HSE06 gives a Pt dopant on a Zr site (Pt(Zr)) in monoclinic ZrO2 [P2_1/c, No. 14] (charge +1, spin 1/2, about C1 symmetry, nucleus: Zr with 7 O at 2.04 to 2.34 Å, 2.34 Å from the atom with the most spin) a Voronoi spin population of the atom of -0.007 electrons, a s-projected spin magnetization within the atom's PAW sphere of -0.001 electrons and a d-orbital spin population in the atom's PAW sphere of -0.005 electrons.

r2SCAN on HSE06 geometries gives a pair made of a B dopant on a Si site and a Cl dopant on a C site (B(Si)–Cl(C)) in 4H-SiC (4H polytype, charge +1, spin 1/2, on the hexagonal site of C and the quasi-cubic site of Si, about C1 symmetry, nucleus: C with 4 Si at 1.83 to 1.91 Å, 1.83 Å from the atom with the most spin) a Voronoi spin population of the atom of 0.027 electrons.

DD-PBE0 on HSE06 geometries gives a pair made of a S dopant on an O site and H in an interstitial position (S(O)–H(i)) in monoclinic HfO2 [P2_1/c, No. 14] (charge 0, spin 1/2, on the O site with 3 Hf at a mean 2.08 Å, about C1 symmetry, nucleus: Hf with 6 O at 2.05 to 2.26 Å, 1 H at 2.36 Å and 1 S at 2.57 Å, 2.36 Å from the atom with the most spin) (remark: this charge is never the stable one) a Voronoi spin population of the atom of 0.000 electrons.

PBEsol on HSE06 geometries gives a pair made of a N substitutional and a S substitutional (N(Si)–S(Si)) in c-Si (charge 0, spin 1/2, about C3v symmetry, nucleus: Si with 1 S at 2.31 Å and 3 Si at 2.33 to 2.35 Å, with the most spin, mean of 3 alike) (remark: the cell is far too small for this state; sensitive to the k-mesh) a Voronoi spin population of the atom of 0.051 electrons.